Within r2SCAN, an O atom (bonded to 1 In and 2 Ga; 2.70 Å from the defect) at interstitial H (charge -1; as a hydroxyl; nearest metals Ga at 2.3 Å, Zn at 2.5 Å, Zn at 2.6 Å, In at 3.0 Å and Zn at 3.1 Å) in a-InGaZnO4 (cooling rate 3 K/ps) (remark: not checked against measurements; a learned potential made the glass; it may ionize in a larger cell; metals trap two of the electrons, and in HSE06 such forms are almost never as stable as charge +1; without the cell's charged background, about 0.2 eV higher per unit of positive charge; with the core hole its sign may differ) is found to have a ΔE_B(O 1s, initial state) with respect to the pristine-film O average of 0.25 eV and a ΔE_B(O 1s, initial state) with respect to the same site in the defect-free cell of 0.58 eV.